CuI in F-43m (tensile axis ∥ [111], all other σ_ij = 0) was studied in r2SCAN, where its shortest interatomic distance d(Cu–I) at the highest stress for pairs that were neighbours before straining equals 2.64 angstrom and its longest Cu-I distance at maximum stress among pairs that are neighbours in the undeformed lattice equals 2.81 angstrom.
Within r²SCAN-D4/SMD//B3LYP-D4 with 12 explicit outer waters, the aqueous equilibrium [Mg(NO3)(H2O)5]⁺ ⇌ [Mg(NO3)(OH)(H2O)4] + H⁺ (ligand, in any protonation state: nitrate) (remark: the same calculation in ωB97M-V/SMD missed its lab check; the method's mean absolute error on like measurements is 2.6 log units) is found to have a −log₁₀ K_a (T = 25 °C) of 5.5.
Within r2SCAN, a nearest-neighbor Al_Hf–Sr_Hf pair in monoclinic HfO2 in P2_1/c (net charge -3 e) (remark: such values missed their lab check, which had only other elements) is found to have an initial-state Hf 4f core-level binding energy shift relative to the pristine crystal for an atom 2.9 Å from the defect center of -1.00 eV and an initial-state Hf 4f core-level binding energy shift relative to the pristine crystal for an atom 3.0 Å from the defect center of -0.62 eV.
Within optB88-vdW//rev-vdW-DF2, the reaction Ir(CH2CHCH2)(CO)3(g) + 19/2 O3(g) → Ir(s) + 6 CO2(g) + 2 H2(g) + 19/2 O2(g) + 1/2 H2O(g) (remark: this method missed its lab check, putting depositions too far uphill) is found to have an E_elec(products) − E_elec(reactants) of -33.77 eV, a Gibbs free energy change at 200 °C for gaseous reactants and products each at 1 bar of -38.48 eV, a Gibbs free energy change at 300 °C for gaseous reactants and products each at 1 bar of -39.44 eV and a Gibbs free energy change at 400 °C for gaseous reactants and products each at 1 bar of -40.37 eV.
Within HSE06-D3(BJ)//r²SCAN+rVV10, the ligand transfer F* + Hacac → acac* + HF, which hands acac to a top Ba atom (originally bonded to 7 F) on BaF2(111) (1.48 nm² cell) (remark: not checked against measurements) is found to have an adsorption energy before reaction (negative if bound) of -0.91 eV, a ΔE_rxn (separated reactants → separated products) of 0.19 eV, a reaction energy before product desorption, relative to the separated reactants of -0.57 eV and an E_des(product) of 0.76 eV.
Within ωB97M-V/SMD//B3LYP-D4, the third transition state in the aqueous cleavage of the Si-N bond of Si(SiH3)2(NH2)-NHSiH3 (a cluster model of silicon-rich nitride) by water (3 further explicit waters, in pure water, associative path; at this point: Si-N breaks and H transfer) is found to have a Si(central)–N(leaving) Wiberg index of 0.22, a partial charge on the central Si from IAO population analysis of 0.96 e and a q_IAO(leaving N) of -0.97 e.
Within optB88-vdW on rev-vdW-DF2 geometries, an ordered monolayer of the amine C6H7N (R-NH2 → RNH2*, R = phenyl) on adsorbate-free RuAl(110) (3.99 molecules per square nanometre, with 2 in the computational cell) (remark: not checked against measurements; r2SCAN+rVV10's magnetism here may be an artefact; noisy by about 0.05 eV) is found to have a surface work function prior to functionalisation of 4.92 eV.
Within harmonic transition-state theory on RPBE//rev-vdW-DF2, MoF5(a) → MoF4(a) + F(a) on Si-terminated Mo3Si(110) predosed to a coverage of 17.7 Mo atoms/nm² (1.35 nm² surface supercell) (remark: an adsorbed state may be short-lived; it may split as it lands; may be too fast, as any rise to the separated fragments isn't counted; further bonds break past the saddle) is found to have a log10 of the rate constant of the forward reaction in s⁻¹ at 200 °C of 12.4, a log10 of the rate constant of the forward reaction in s⁻¹ at 300 °C of 12.4 and a log10 of the rate constant of the forward reaction in s⁻¹ at 400 °C of 12.4.
Al(CH3)2Cl adsorbed on Al/Sc-terminated Al3Sc(111) precovered with 8.6 CH3 per nm² (1.16 nm² cell) was studied in rev-vdW-DF2, where its aluminum–carbon bond length in the adsorbate equals 1.96 angstrom and its aluminum–chlorine bond length in the adsorbate equals 2.17 angstrom.
Within LC-ωPBE-D3(BJ)/SMD//B3LYP-D4 with no outer waters, the aqueous conversion of [Mg(C2H5O7P2)(H2O)4]⁻ (octahedral, singlet, ligand bound by 2 phosphoryl O, protonated at alcohol O and phosphoryl O) to [Mg(C2H5O7P2)(H2O)4]⁻ (octahedral, singlet, ligand bound by 1 alcohol OH and 1 phosphoryl O, protonated at coordinated alcohol O and phosphoryl O) (ligand, in any protonation state: 1-hydroxyethane-1,1-diphosphonate) (remark: not checked against measurements) is found to have a standard free energy change ΔG° at 25 °C of 7.7 kJ/mol.
the reaction Ru(PhEt)(chd)* → Ru(cyclo[C(CH2CH2)CHCHCHCHCH])(chd)* + H* on Ru(10-15) precovered with 11.8 H per nm² (1.69 nm² cell, PhEt: ethylbenzene, chd: 1,3-cyclohexadiene) was studied in optB88-vdW//rev-vdW-DF2 (remark: the same calculation in rev-vdW-DF2 missed its lab check on clean surfaces' barriers), where its transition-state destabilization relative to the clean surface, both energies referenced to the gas (positive = less stable) equals 2.23 eV.
Within HSE06, an O vacancy with added 2 H near the interface of amorphous HfO2 on amorphous InGa3Zn2O8 (0.7 Å into the amorphous InGa3Zn2O8 from interface 1) (remark: one site in one model; one charge is only metastable; the passivant doesn't stay bonded at the defect; includes a wider rearrangement of the stack; this method missed its lab check) is found to have a thermodynamic charge-state transition energy (+4/+3) measured from the valence band top of amorphous InGa3Zn2O8 of 4.63 eV.
Within r²SCAN+rVV10, polar orthorhombic (Pca21) Hf0.5Zr0.5O2 with Ba on 3.12% of the cation sites and compensating vacancies on 1.56% of the O sites ((001) film at -1% biaxial strain, one quasi-random Zr16Hf15BaO63 cell, uniform polarization reversal with the polar and spacer layers swapping roles) (remark: this method missed its lab check; real films switch at far lower fields) is found to have an intrinsic coercive field from the maximum slope of the switching path, forward of 13.2 MV/cm and a homogeneous-switching coercive field from the path's steepest slope, backward of 10.8 MV/cm.
Within detailed balance with unit sticking on rev-vdW-DF2, c-[C(CHCH3)CHCHCHCH] adsorbed on NiAl(100) with Al termination (remark: this method missed its lab check on binding energies) is found to have a common logarithm of the desorption rate coefficient k_des in s⁻¹ at 200 °C of -16.8, a common logarithm of the desorption rate coefficient k_des in s⁻¹ at 300 °C of -10.6 and a common logarithm of the desorption rate coefficient k_des in s⁻¹ at 400 °C of -6.3.
Within LAK on r²SCAN geometries, an O atom (bonded to 1 Ga and 3 Zn; 2.89 Å from the defect) at interstitial H (charge -1; as a hydroxyl; nearest metals Ga at 2.4 Å, Ga at 2.6 Å, Zn at 2.6 Å, Zn at 2.8 Å and Zn at 3.0 Å) in amorphous Ga-Zn-O with Ga:Zn = 1:2 (remark: such values missed their lab check; a learned potential made the glass; metals trap two of the electrons, and in HSE06 such forms are almost never as stable as charge +1) is found to have a C_Q(¹⁷O) of 1.51 MHz.
A Re_Al center in ordered AlSb0.75As0.25 in P-43m (ordered phase of the alloy) was studied in G₀W₀@r²SCAN + r²SCAN+rVV10 relaxation energies (remark: spin-orbit coupling matters here, and is left out; less sure for a partly filled d or f shell; a charge may not be stable; not converged with the cell's size; not checked against measurements), where its acceptor ionization energy (0/−1) equals 1.49 eV.
Within HSE06, a substitutional chlorine impurity (Cl_O) in amorphous In-Ga-Zn-O of composition In:Ga:Zn = 2:1:1 (site: O, original bond lengths: O–Zn 1.99 and 2.02 Å, O–In 2.15 and 2.17 Å) (remark: a learned potential made the glass; not checked against measurements; one site in one model) is found to have a Fermi level, counted upwards from the conduction band minimum, at which the ion takes two electrons and parts into a neutral O vacancy and a distant ion (charge +1) of 0.20 eV.
Within PBE0-D3(BJ) on r²SCAN+rVV10 geometries, the reaction Zn-O + HCl → Zn-Cl + H-O of one molecule with one Zn-O bond in amorphous-phase Zn2SiO4 (one representative bond of length 1.87 Å between the attacked Zn (bound to 4 O) and the departing O (bound to 1 Si and 2 Zn, at 111° and 127° to the bond)) (remark: a learned potential made the glass; the molecule falls apart with no barrier; the attacked bond doesn't fully break) is found to have a theoretical Γ-point electronic gap of the cell in the reaction's final state of 4.70 eV.
An In atom (bonded to 5 O at 2.04 to 2.19 Å) in amorphous In-Ga-O with In:Ga = 1:5 (defect-free quenched configuration #5) was studied in r2SCAN (remark: such values missed their lab check, which had only other elements; a learned potential made the glass), where its ¹¹⁵In C_Q equals -170 MHz and its EFG asymmetry parameter η equals 0.67.
An ordered monolayer of the alkyne C20H38 (C-H* + R-C≡CH → C-CH=CHR*, R = octadecyl) on H-passivated diamond(111) surface, with every outermost C atom capped by one H was studied in r²SCAN+rVV10 on rev-vdW-DF2 geometries (remark: this kind of calculation missed its lab check), where its grafting density giving the lowest per-molecule energy (of 3.65, 4.56 and 5.21) equals 5.21 molecules/nm².
interstitial chlorine in amorphous gallium zinc oxide (Ga:Zn = 2:1) (site where it sits as a chloride ion in charge state -1, Cl bonded to two Zn atoms at 2.31 and 2.40 Å, E_F at the CBM, relative to ½Cl2) was studied in HISS (remark: a learned potential made the glass; not checked against measurements; one site in one model), where its formation energy of the defect in the -1 charge state equals -1.99 eV.
Within DD-RSH-CAM, a K_Bi center in rhombohedral Bi2Se3 in R-3m is found to have a d_NN(K–Se) at q = 0 of 3.10 angstrom, an off-centre displacement of the K atom at charge 0 of 0.36 angstrom, a d_NN(K–Se) at q = -2 of 3.11 angstrom and an off-centre displacement of the K atom at charge -2 of 0.07 angstrom.
La on Zr's site next to Y on Zr's site in monoclinic ZrO2 in P21/c (charge -1, spin 1/2, about C1 symmetry, nucleus: Zr with 7 O at 2.05 to 2.25 Å, 3.07 Å from the atom with the most spin) was studied in PBEsol on HSE06 geometries (remark: this charge is never the stable one; the isotropic part is numerically unsure by about 3 MHz; the isotropic part lacks core polarization), where its ⁹¹Zr isotropic hyperfine coupling constant equals 3.80 MHz.
A free-standing (111) slab, 1.13 nm thick, of Pt in Fm-3m (slab of 5 atomic layers, ordered H adlayer (7.5 atoms/nm²) on the top surface) was studied in PBEsol + non-self-consistent spin-orbit coupling, where its N(E_F) per atom of the conductor equals 1.90 states/(eV atom).
An O vacancy (charge +2) in amorphous In-Zn-O with In:Zn = 1:5 was studied in r2SCAN (remark: not checked against measurements; a learned potential made the glass; without the cell's charged background, about 0.2 eV higher per unit of positive charge; with the core hole its sign may differ; some sites aren't minima in HSE06; some sites include a lasting rearrangement of the glass), where its defect-induced change in the average initial-state 1s binding energy of the same oxygen atoms within 4 Å of the defect (mean across 25 sites) equals 0.18 eV, its initial-state O 1s core-electron binding energy shift (ΔCEBE) from the same atoms in the defect-free host, averaged over O within 4 Å of the defect, minimum of 25 sites sampled equals -0.17 eV and its maximum over 25 defect sites of the mean initial-state O 1s core-level binding-energy shift of O atoms within 4 Å of the defect, relative to the same atoms without the defect equals 0.37 eV.
cadmium substituting for aluminum at the 180-degree domain wall on (11-20) in wurtzite AlN (armchair IDB, q = -1, 107 Å² of boundary per defect) was studied in r²SCAN+rVV10 (remark: not checked against measurements; uncorrected for its images' field, which can attract the wall), where its defect–domain-wall binding energy (positive = attractive) equals 0.031 eV and its abs(ΔE) between the two domains equals 0.000 eV.
Within r2SCAN, Si interstitial migration in zinc-blende ZnS in F-43m (path: the lowest for long-range travel, charge 0) (remark: a rival form or path lies close; a doubtful electronic state; not checked against measurements) is found to have a migration barrier at a hydrostatic volumetric strain of -1.5% of 0.570 eV, a migration barrier at a hydrostatic volumetric strain of +1.5% of 0.601 eV, an E_m at -2% biaxial (001) in-plane strain, most favourable orientation of 0.615 eV, an E_m at +2% biaxial (001) in-plane strain, most favourable orientation of 0.641 eV, a diffusion barrier for the most favourable orientation under uniaxial [110] loading, strain -1% of 0.551 eV and a diffusion barrier for the most favourable orientation under uniaxial [110] loading, strain +1% of 0.566 eV.
An O atom (bonded to 3 In; 3.31 Å from the defect) (the lower in coupling of 2 such) at interstitial H (charge +1; as a hydroxyl; nearest metals In at 2.7 Å, In at 2.7 Å, In at 2.7 Å, In at 3.2 Å and In at 3.8 Å) in In2O3 with an amorphous structure was studied in r2SCAN (remark: such values missed their lab check; a learned potential made the glass; the structure isn't a minimum in HSE06; the sign means little, as η is near 1), where its C_Q(¹⁷O) equals 3.91 MHz and its EFG asymmetry parameter η equals 0.93.
Within rev-vdW-DF2, the band of the rock of NH2 bonded to Hf and Si (mixed with the Si-N stretch of NH2 bonded to Hf and Si; one mode per cell) at the reacting site before the step N-HfCl2(NH2)* + NH3 → N-HfCl(NH2)2* + HCl (earlier: HfCl4 binds at N-H and loses Cl as HCl, then NH3 replaces the grafted group's Cl with NH2, releasing HCl) on β-Si3N4(0001) with 6.0 NH2/nm² and 6.0 NH/nm² (1.5 nm² supercell) (remark: not checked against measurements) is found to have an IR intensity per cell from the dynamic dipole normal to the surface of 3.9 km/mol.
Within rev-vdW-DF2, the reaction (CH3)3CNH2* → CH3C(CH2)(CH3)NH2* + H* on Mo(110) with 1.1 toluene per nm² preadsorbed (1.75 nm² surface supercell) (remark: this method missed its lab check on clean surfaces' barriers; the clean surface's cell may differ in width) is found to have a transition-state destabilization relative to the clean surface, both energies referenced to the gas (positive = less stable) of 0.18 eV.
Within ωB97X-D3(BJ), gaseous LaCl3(NMe3)⁺ (doublet, in loosely held pieces, cation of: trichloro(trimethylamine)lanthanum) is found to have a zero-point vibrational energy (ZPVE) of 3.367 eV.
Si3Ge (space group P-4m2) with 12.5% of the Ge atoms replaced by Tl (1.5×10²¹ cm⁻³) (ordered alloy, neutral dopants in a periodic supercell, undoped r2SCAN lattice parameters, without SOC) was studied in LAK on r²SCAN geometries (remark: the same calculation in HSE06 missed its lab check; the band is ill-defined at some k-points; the mass is rough, as the band is strongly mixed), where its optical effective mass of the valence-band holes equals 0.402 m0 and its ħω_p equals 2.27 eV.